[MACE-MPA-0 (machine-learned potential)] MgRh2PdB (space group P2/m), Au substituting for Pd, 1 in 6: energy of substitution = 0.6 eV